DFT results

We ran ωB97M-V//ωB97X-D3(BJ) on gaseous RhF2 (name: rhodium difluoride) and found that its Rh 4d character of the added electron's orbital in the geometry-optimised anion is 54 %, its Rh 5s character of the added electron's orbital in the geometry-optimised anion is 37 %, its F 2p character of the added electron's orbital in the geometry-optimised anion is 8 % and its root-mean-square radius of the excess electron's orbital at the optimized anion geometry is 1.5 Å.

When gaseous Rh(SiH3)(CO) (name: carbonyl(silyl)rhodium) is calculated with ωB97M-V//ωB97X-D3(BJ), the Rh 4d character of the added electron's orbital in the geometry-optimised anion is 46 %, the Rh 5s character of the added electron's orbital in the geometry-optimised anion is 38 %, the Si 3p character of the added electron's orbital in the geometry-optimised anion is 11 % and the root-mean-square radius of the excess electron's orbital at the optimized anion geometry is 1.7 Å.